PET-OMat-S (machine-learned potential) gives rhombohedral ZnCd5O6 in R32 (remark: doubtful: the cell and its end members may not have kept one structure) an enthalpy of mixing ΔH_mix from the P63/mmc end members CdO and ZnO of 19.25 meV atom⁻¹.
LDA predicts that ZnCdO2 in P-6m2 (remark: doubtful: the cell and its end members may not have kept one structure) has an enthalpy of mixing ΔH_mix from the P63/mmc end members CdO and ZnO of 128.8 meV atom⁻¹.
HSE06 predicts that rhombohedral Zn5CdO6 in R32 (remark: doubtful: the cell and its end members may not have kept one structure) has an enthalpy of mixing ΔH_mix from the P63/mmc end members CdO and ZnO of 26.38 meV atom⁻¹.